Q: What does r²SCAN+rVV10 give for a single palladium atom on the (100) face of iridium?
A: The minimum adatom–Ir distance in the ground-state adsorption geometry is 2.64 Å, the height above the topmost atom of the clean surface at the most stable adsorption site is 1.80 Å, the QTAIM (Bader) charge at the minimum-energy site is 0.03 e and the adatom local spin magnetic moment, magnitude, by Hirshfeld analysis at the energetically most favorable site is 0.00 μ_B.